DFT results

| formula | space group | case | method | calculated electronic band gap [eV] |
|---|---|---|---|---|
| Pb2ZrHfO6 | P4/mmm | at 6 GPa | GLLB-SC | 4.63 |
| SnGeS2 | - | sheet, on the lattice of SnGeSe2 | r²SCAN | 1.97 |
| Y3LuSi6N8O6 | Cm | - | HSE06 | 4.08 |
| ScAl3N4 | Cc | - | r2SCANh | 4.94 |